Simulation summary

DFT (PBEsol) gives Y-doped tetragonal HfO$_2$ (P42/nmc) with 12.5% cation-site substitution, 3.12% of O sites vacant for charge compensation, and clustered dopants on neighbouring sites (Hf$_{28}$Y$_4$O$_{62}$ supercell, zero stress) (remark: the tetragonal cell has distorted in this method) a long-axis lattice parameter of the pseudocubic cell of 5.165 Å.